Simulation summary

Within r2SCAN-D4/SMD//B3LYP-D4, Ga–As oxidation by H2O2(aq) in GaAs modeled as the Ga(OH)2(H2O)-AsH2 cluster (1 M etchant, +4 explicit H2O, multi-step oxidation) (remark: this method missed its lab check; the change with temperature is unreliable; the metal has fewer neighbors than in many solids, so may react far more easily than its film; the metal may hold too few waters; ωB97M-V's barriers on metals are below measured ones) is found to have a log10 k (Eyring, per bond, k in s⁻¹, 80 °C, 1 M etchant) of 4.4.

Within r2SCAN, a B-for-Si substitution in alpha-quartz O2Si (P3_221) (spin magnetic moments of 2 and 1 μB in charge states +1 and 0, respectively, metastable in charge state 0) (remark: the same atoms are lower as another defect; one charge would lose its carrier to a band; this method missed its lab check) is found to have a (+/0) thermodynamic transition level above the valence band edge of -0.12 eV and a (+/0) thermodynamic transition level below the conduction band edge of 6.73 eV.

Within r2SCAN+rVV10, Me2NSiH3 on a clean Ti(0001) surface (coverage 0.84 per nm², reacted: split into SiC2H6N (on Ti) and 3 × H (on Ti), 3 Si-H bonds opened) (remark: the slab's magnetism is unchecked; the slab's magnetism is probably much exaggerated) is found to have a shortest Si(adsorbate)-Ti(surface) bond length of 2.53 Å and a shortest H(adsorbate)-Ti(surface) bond length of 1.96 Å.

Within BEEF-vdW on rev-vdW-DF2 geometries, an ordered monolayer of the thiol C2H6S (R-SH → RS* + ½ H2, R = ethyl) on bare (111)-oriented copper surface (packing density 5.21 molecules/nm², 2 per supercell) (remark: this kind of calculation missed its lab check; without the metal adatoms that real thiolates bind; such changes were mostly too negative) is found to have a work-function modification Δϕ due to the coating of -1.25 eV.